First-principles data

monoclinic Y6As2PTe3 (C2/m) was studied in r2SCAN+rVV10, where its 4d-projected local density of states at the Fermi level per eV per yttrium atom equals 0.59, its 4s-projected local density of states at the Fermi level per eV per arsenic atom equals 0.004, its 4p-projected local density of states at the Fermi level per eV per arsenic atom equals 0.065, its 3p-projected local density of states at the Fermi level per eV per phosphorus atom equals 0.047, its 5s-projected local density of states at the Fermi level per eV per tellurium atom equals 0.003 and its 5p-projected local density of states at the Fermi level per eV per tellurium atom equals 0.079.
monoclinic C3H12Li2N6O7S (C2/c) was studied in r2SCAN+rVV10 shifted to the HSE06 gap, where its static refractive index n(0) equals 1.57, its electronic part of the relative permittivity (ε_el) equals 2.47, its n at 589 nm equals 1.59, its static electronic birefringence equals 0.084, its birefringence at a wavelength of 589 nm equals 0.088 and its constringence equals 60.
Within r2SCAN+U, triclinic ZnCrSiO5 (P-1) is found to have an electron effective mass m_n* (density of states) of 1.8 m_e, a CB effective density of states at room temperature of 6.2e+19 per cm³, an energy of the next same-spin conduction band above the lowest conduction band of 1.22 eV, an energy separation to the opposite-spin conduction band minimum of 1.92 eV, a hole effective mass of 2.3 m_e and a hole DOS mass m_dh of 2.9 m_e.
Within r2SCAN meta-GGA, Ca2CeHfN4 (P2/m) is found to have a minimum hafnium–nitrogen bond distance d_min of 2.24 Å, a minimum cerium–nitrogen bond distance d_min of 2.37 Å and a minimum calcium–nitrogen bond distance d_min of 2.49 Å.
rhombohedral Rh3B2 (R-3c) was studied in r2SCAN meta-GGA, where its hyperbolic bandwidth equals 0.00 eV and its average interband ε₂ between 800 and 2500 nm equals 48.
Within r2SCAN meta-GGA, tetragonal Y5As4P (I4/m) is found to have an interband contribution to ε_2 at 0.5 eV of 0.70, an interband contribution to ε_2 at 0.75 eV of 0.36, an interband contribution to ε_2 at 1 eV of 5.6, an interband contribution to ε_2 at 1.25 eV of 10, an interband contribution to ε_2 at 1.5 eV of 12 and an interband contribution to ε_2 at 2 eV of 10.
Within r2SCAN meta-GGA, orthorhombic IrAgZn6 (Pmm2) is found to have a reflectivity for light of wavelength 450 nm of 50 %, a reflectivity for light of wavelength 550 nm of 57 %, a reflectivity for light of wavelength 633 nm of 60 % and a reflectivity for light of wavelength 650 nm of 62 %.
tetragonal NbNiIrAl (I-4m2) was studied in r2SCAN meta-GGA, where its Nb 4d PDOS per atom integrated over occupied states equals 4.3, its occupied Nb 4d band centre relative to E_F equals -3.42 eV, its Ni 3d PDOS per atom integrated over occupied states equals 8.8, its occupied Ni 3d band centre relative to E_F equals -2.48 eV, its Ir 5d PDOS per atom integrated over occupied states equals 8.0 and its occupied Ir 5d band centre relative to E_F equals -3.79 eV.
orthorhombic AlSbO4 (Cmmm) was studied in r2SCAN meta-GGA, where its modulus of rigidity (G) equals 135 GPa, its Young's modulus equals 337 GPa, its ν equals 0.25, its density equals 5.77 g/cm^3, its bulk modulus B equals 220 GPa and its universal anisotropic index equals 1.1.
monoclinic C7H5CuN6S (P2_1/c) was studied in r2SCAN+rVV10, where its m_e* along [10−1] equals 2.8 m_e and its electron effective mass m_e* at 27° to [101] equals 11 m_e.
Within r2SCAN meta-GGA, triclinic Tl2U3O8(IO3)4 (P-1) is found to have a minimum iodine–oxygen bond distance d_min of 1.79 Å, a minimum uranium–oxygen bond distance d_min of 1.80 Å and a minimum thallium–oxygen bond distance d_min of 2.75 Å.
Within r2SCAN meta-GGA, Hf3Mn8Ga (P3m1) is found to have a Hf 5d PDOS per atom integrated over occupied states of 3.2, an occupied Hf 5d band centre relative to E_F of -2.04 eV, a Mn 3d PDOS per atom integrated over occupied states of 5.7, an occupied Mn 3d band centre relative to E_F of -2.72 eV, a Ga 4s PDOS per atom integrated over occupied states of 1.3 and an occupied Ga 4s band centre relative to E_F of -6.88 eV.
Within r2SCAN meta-GGA, the 193Ir Mössbauer resonance in orthorhombic Ho3Ir (Pnma) is found to have an isomer shift at Ir nuclei with respect to a metallic Ir absorber of 2.75 mm/s.
rhombohedral HfSn(BO3)2 (R-3) was studied in HSE06 hybrid DFT, where its theoretical energy band gap equals 4.86 eV.
Within r2SCAN+U shifted to the HSE06 gap, KMgUBr6 (P-31c) is found to have a direct-transition absorption onset at α = 1 × 10⁴ cm⁻¹ of 3.06 eV, a theoretical absorption onset relative to the band gap of 0.00 eV, a direct-transition absorption onset at α = 10 × 10⁴ cm⁻¹ of 3.62 eV, a direct absorption coefficient at 589 nm of 0.00 per μm and a maximum theoretical PV efficiency for a 0.5-micrometer-thick absorber (direct absorption only) of 3.6 %.
Within r2SCAN+U, rhombohedral ZnMn4F10 (R-3m) is found to have a formation energy relative to the convex hull of 50 meV atom⁻¹ and a density of 4.66 g/cm^3.